Simulation summary

The point defect Pb_Ge in Co₅Ge₃ (space group P6₃/mcm) (1-in-12 replacement) was studied in PBEsol, where its ΔE_sub equals 2.59 eV.
Within PBEsol, Zn substituting for Sn (site 1 of 2) in AuAg12Sn3 (space group Amm2) (1 in 6) is found to have a ΔE_sub of 0.13 eV.
Within HSE06, the point defect Pb_Pt in Ca₂PtNiN (space group P4/mmm) (1-in-6 replacement) is found to have a ΔE_sub of 1.42 eV.
Within BEEF-vdW, Li substituting for Si (site 2 of 3) in Mg9Si5 (space group P63/m) (1 in 10) is found to have a ΔE_sub of 0.86 eV.
The point defect Pb_In (9-fold site) in La₅In₃O (space group Fmmm) (1-in-12 replacement) was studied in LDA (remark: doubtful: it includes the strain energy of another functional's geometry), where its ΔE_sub equals -0.50 eV.
Within SevenNet-l3i5 (machine-learned potential), N substituting for C (site 2 of 3) in Ti6C5F (space group C2/m) (1 in 20) is found to have a ΔE_sub of -1.89 eV.
Within r²SCAN+rVV10+SOC, In substituting for Mg in CsMg4Bi3 (space group P4/mmm) (1 in 16) (remark: doubtful: the k-mesh, or the interpolation on it, may be too coarse) is found to have a ΔE_sub of 1.01 eV.
Within SevenNet-l3i5 (machine-learned potential), the point defect Si_Al in Pd₃Al (space group P4/mbm) (1-in-8 replacement) is found to have a ΔE_sub of 0.45 eV.